Calculated properties

Crystal; Symmetry; Case; Theory; Remark; Adsorption energy of F by r2SCAN [eV]
Zr3O; R32; (0001) surface, slab: large; r2SCAN; -; -3.054
AlFe8; No. 148; (10-10) face, slab: large; r2SCAN; -; -1.354
IrNi3La2Si4; No. 99; -; r2SCAN; −1.70 eV on another face; -2.219
AlCo4Zr; No. 216; (1 1 1) face; r2SCAN; -; -1.646
PtNiSi2; No. 11; (0 1 1) face, slab: large; r2SCAN; -; -2.061
AlPdPr; No. 189; -; r2SCAN; −2.70 eV on another face; -2.501
WSi; No. 129; (1 1 0) face, slab: large; r2SCAN; -; -1.04
IrCu3; Pnma; (010) surface; r2SCAN; -; -0.645
Ti2AlO; P63/mmc; (10-10) surface; r2SCAN; -; -2.115
hexagonal tantalum disilicide; -; (11-21) face; r2SCAN; -; -2.114
In3NbTi4; No. 123; slab: large; r2SCAN; -; -2.954
PdHfGe; No. 62; (2 1 0) face; r2SCAN; -; -2.068
Ti3Hf2C4; No. 12; (0 0 1) face, slab: large; r2SCAN; -; -3.376
Co11TiSm; No. 44; (0 1 1) face; r2SCAN; -; -2.131
IrTiGe; No. 46; (1 1 0) face; r2SCAN; -; -2.366
AgCoZr4; No. 123; (0 0 1) face; r2SCAN; -; -2.092